Simulation summary

Calculations on columbium (Nb) (space group Pm-3n, No. 223) with r²SCAN yield an a-axis lattice constant of 5.290 Å, a D_calc of 8.335 g/cm3 and a ⟨dNN⟩ of 2.723 Å. As measured, Nb (Im-3m) has a density of 8.57 g/cm³ (at STP). Calculations on Co6Cu2FeNi (space group Amm2, No. 38) (on the lattice of Co6Pd2FeNi) with r²SCAN yield a density of states within about 0.2 eV of the Fermi energy of 0.766 states/eV per atom, a DOS spin polarization near EF of -61.01 % and a maximum atom-resolved spin moment of 3.074 μ_B. With GGA-PBEsol, we obtain for AgIn3Sb3 (space group I4mm, No. 107) a cell volume per atom of 25 Å³ per atom. Calculations on ordered Sr0.5Ca0.5Sn0.75Ge0.25N (space group Pm, No. 6) with GGA-PBEsol yield an average Sn-site bond length (first coordination sphere) of 2.053 Å. With SCAN, we obtain for Fe7Ge (space group I4/mmm, No. 139) a density of states within about 0.2 eV of the Fermi energy of 0.558 states/eV per atom, a DOS spin polarization near EF of -37.52 % and a maximum atom-resolved spin moment of 2.810 μ_B. Calculations on AlGaS2Se (space group Cm, No. 8) with PET-OMat-S (machine-learned potential) yield a Voigt–Reuss–Hill shear modulus of 18.48 GPa, a Hill Young's modulus EH of 44.98 GPa, a VRH Poisson's ratio of 0.217, a speed of sound (longitudinal, polycrystalline) of 3.897 km s⁻¹, a polycrystalline shear wave velocity of 2.342 km s⁻¹ and a θD^el of 268.7 K. Calculations on NiGaSe2 (space group Fdd2, No. 43) with r²SCAN yield a cell volume per atom of 21 Å³ per atom. Calculations on Ta2W4C3N3 (space group P3m1, No. 156) with GGA-PBEsol yield a lowest zone-centre optic mode frequency (negative when imaginary) of 69.57 1/cm. With r²SCAN, we obtain for Na2RbAsF6 (space group Fm-3m, No. 225) a heat of formation of -2.4 eV per atom. With r²SCAN, we obtain for Cs2BaIrO4 (space group I-4m2, No. 119) (remark: not the ground state) a heat of formation of -1.7 eV per atom. Calculations on ZnPbHg6Te8 (space group Pm, No. 6) with GGA-PBEsol yield a cell volume per atom of 35 Å³ per atom. With rev-vdW-DF2, we obtain for Sn4CGe3 (space group P3m1, No. 156) (+5.4% shear strain between [0001] and [1-100]) a density of states within about 0.2 eV of the Fermi energy of 0.254 states/eV per atom. With SevenNet-l3i5 (machine-learned potential), we obtain for BaZnSn3 (space group I4mm, No. 107) a heat of formation of -0.4 eV per atom. With PET-OMat-S (machine-learned potential), we obtain for HfNbV2N4 (space group P4/mmm, No. 123) (remark: without LO-TO splitting) a maximum zone-center phonon frequency (no LO-TO splitting) of 620 1/cm. Calculations on TiMo5Ge2 (space group P-4m2, No. 115) (at 12 GPa) with HSE yield a theoretical band gap of 0.0 eV. Calculations on Nb3Cr2Mo4 (space group P-3m1, No. 164) (on the lattice of Nb3W2Mo4) with r2SCAN-L (remark: doubtful) yield a density of states within about 0.2 eV of the Fermi energy of 0.703 states/eV per atom. With rMS-RPBEl, we obtain for elemental iron (Fe) (space group Fm-3m, No. 225) (+1% uniaxial strain along [111]) (remark: doubtful) a maximum atom-resolved spin moment of 2.673 μ_B, an energy difference ΔE with respect to the unstrained lattice of -7.086 meV per atom and a uniaxial normal stress (compression negative) of 3.049 GPa. In the lab, unstrained Fe (γ (fcc), Fm-3m) shows an ordered moment of 0.7 μB (for Fe, approximate, metastable γ-Fe at low temperature). With r²SCAN, we obtain for CsCdH3 (space group Pm-3m, No. 221) a cell volume per atom of 16 Å³ per atom. With GGA-PBEsol, we obtain for a two-dimensional structure of TaSSe (+1% uniaxial strain along a shortest lattice vector) a lowest zone-centre optic mode frequency (negative when imaginary) of 160.2 1/cm. Calculations on perfluoroethylene (C2F4) (space group P2_1/c, No. 14) (at 2 GPa) with GW (G0W0 from r2SCAN) yield a theoretical band gap of 9.0 eV. With r2SCAN+rVV10, we obtain for SnGe2Br6 (space group C2/m, No. 12) (remark: doubtful) a harmonic average of the effective mass of holes over crystal directions of 1.588 mₑ. Calculations on HfMo3Se2Te6 (space group P3m1) (+2.4% uniaxial strain along [0001], other dimensions held) with r2SCAN+rVV10 yield a density of states within about 0.4 eV of the Fermi energy of 0.211 states/eV per atom. With GGA-PBEsol, we obtain for Cs2Ru4As3P (space group Amm2) a heat of formation of -0.4 eV per atom. Calculations on Sc6Bi2SbTe3 (space group C2/m, No. 12) with r²SCAN yield a shortest Bi–X distance (X in the first shell) of 2.961 Å and a distance from Bi to its farthest first-shell neighbor of 2.965 Å. With r²SCAN, we obtain for Y3Ir (space group Cmcm) (on the lattice of Y3Ni) a ⟨dNN⟩ of 2.806 Å and an average nearest-neighbor distance at the 6-coordinate Ir site of 2.817 Å. Calculations on Mg4SSe2Te (space group Ama2) with N12 yield an electron effective mass of 0.23 mₑ. Calculations on Ca2PI (space group P3m1, No. 156) with GGA-PBEsol (remark: without LO-TO splitting) yield a maximum zone-center phonon frequency (no LO-TO splitting) of 258 1/cm. Calculations on BaCaTi2O6 (space group Pmm2) (+1.2% biaxial strain in the (100) plane) with GW (G0W0 from r2SCAN) yield a theoretical lowest direct bandgap of 4.462 eV. With r²SCAN, we obtain for beta-NbPt3 (-1.2% biaxial strain in the (010) plane) a density of states within about 0.4 eV of the Fermi energy of 0.465 states/eV per atom, an energy difference ΔE with respect to the unstrained lattice of 7.063 meV per atom and a mean in-plane stress (negative in compression) of -6.024 GPa. With HSE, we obtain for SrPb2SnTe4 (space group P4/mmm, No. 123) a theoretical band gap of 1.1 eV. With BEEF-vdW, we obtain for Ir4Pt6Ni2CuAu3 (space group P1) a cell volume per atom of 15 Å³ per atom. With MGGAC, we obtain for Y2Si2S7 (space group C2/m, No. 12) an electron effective mass of 0.48 mₑ.